With DFT-LDA, we obtain for Pb4SnSe2Te3 [R3m] (remark: doubtful: it includes the strain energy of another functional's geometry) an E_f of -0.43 eV per atom.